formula, space group, case, theory, remark, result
α-quartz SiO₂, P3₂21, "fluorine–germanium complex (F_O–Ge_Si), charge 0, spin 1/2, about C1 symmetry, nucleus: O with 2 Si at 1.62 Å, 3.24 Å from the atom with the most spin", HSE06, -, "isotropic part of the ¹⁷O hyperfine tensor -10.5 MHz; oxygen-17 anisotropic hyperfine constant b, defined by A∥ = a + 2b -1.98 MHz; e²qQ/h for ¹⁷O -5.40 MHz; EFG asymmetry parameter η 0.20; spin-up minus spin-down electron count in the atom's Voronoi cell 0.023 electrons; integrated s spin density inside the atomic PAW sphere 0.001 electrons"
baddeleyite-type HfO₂, -, "oxygen–oxygen complex (Oᵢ–Oᵢ), charge -1, spin 1/2, about C1 symmetry, nucleus: O with 3 Hf at 2.03 to 2.11 Å and 1 O at 2.27 Å, 2.27 Å from the atom with the most spin", PBEsol on HSE06 geometries, this charge is never the stable one, "isotropic part of the ¹⁷O hyperfine tensor -2.00 MHz; oxygen-17 anisotropic hyperfine constant b, defined by A∥ = a + 2b -6.59 MHz; e²qQ/h for ¹⁷O 1.70 MHz; spin-up minus spin-down electron count in the atom's Voronoi cell 0.038 electrons"